First-principles data

ordered Rb₀.₅Li₀.₅HBrCl (space group C2) | r2SCAN | calculated direct band gap: 5.208 eV
Al2 O5 Si1 (space group Pnnm) | r²SCAN0 | calculated direct band gap: 7.930 eV | median optical transition energy: 16.45 eV [experiment: band gap 9.2 eV (andalusite, 300 K, normal-incidence specular reflectance)]
Hg2 Se1 Te2 Zn1 (space group P3m1), under 2 GPa | r²SCANh | calculated direct band gap: 0.222 eV
silicon carbide (space group P3m1), [11̄00] axis strained uniaxially by +1% | LDA | calculated direct band gap: 2.773 eV [experiment: unstrained SiC (cubic, F-43m): smallest direct gap 6.0 eV (300 K)]
Sc2S2Te (space group Immm), +3% biaxial strain in the (001) plane | HSE06 | calculated direct band gap: 2.129 eV | strain energy: 17.73 meV/atom | mean in-plane stress σ∥ (positive = tensile): 3.697 GPa
ordered CuGa₀.₅Al₀.₅S₂ (space group I4̄) | r2SCAN | calculated direct band gap: 1.726 eV
Cs3 Se4 Ta1 (space group I4̄2m), under 1.5 GPa | optB88-vdW | calculated direct band gap: 2.187 eV
ordered Cu₂Zn₀.₅Cd₀.₅SiS₂Se₂ (space group P1), [010] axis strained uniaxially by -0.5% | r2SCAN | calculated direct band gap: 1.121 eV